Computed values

| Crystal | System | Theory | Remark | Nuclear quadrupole coupling constant C_Q of ⁷¹Ga [MHz] |
|---|---|---|---|---|
| InGaZnO4 (amorphous, quench rate = 270 K/ps) | Ga atom (bonded to 4 O at 1.79 to 1.90 Å), defect-free, melt-quenched sample 3 | HSE06 on r²SCAN geometries | such values missed their lab check; a learned potential made the glass; the sign means little, as η is near 1 | -17.9 |